4H-SiC (P63mc), Br on C's site, 4H polytype, hexagonal (h) C site, charge +3, no free-carrier scattering, 1e20 defects/cm³; r2SCAN + T-matrix and Boltzmann transport (remark: this method missed its lab check on dopants that give free carriers; the defect's scattering is probably a little low); mean phonon-defect scattering rate (2 THz) 0.69 ns⁻¹; mean phonon-defect scattering rate (3 THz) 5.5 ns⁻¹; mean phonon-defect scattering rate (4 THz) 50 ns⁻¹; mean phonon-defect scattering rate (6 THz) 190 ns⁻¹; mean phonon-defect scattering rate (8 THz) 110 ns⁻¹; mean phonon-defect scattering rate (12 THz) 100 ns⁻¹